| Crystal | Case | Method | Remark | Result |
|---|---|---|---|---|
| Sb on Ta's site in amorphous TaC | mean over sites | PBEsol on r²SCAN geometries | not checked against measurements; a learned potential made the glass; other atoms move most in some hops; sites were chosen for an easy hop of the host's atom | jump barrier into an adjacent tantalum vacancy 0.85 eV; excess activation energy of vacancy-mediated hopping over Ta's own (hop barrier difference less vacancy binding) -1.41 eV |
| substitutional silicon on an tantalum site in a-Ni₅₀Ta₅₀ | site average | RPBE on r²SCAN geometries | not checked against measurements; a learned potential made the glass; only 2 sites gave a value; sites were chosen for an easy hop of the host's atom | jump barrier into an adjacent tantalum vacancy 0.54 eV |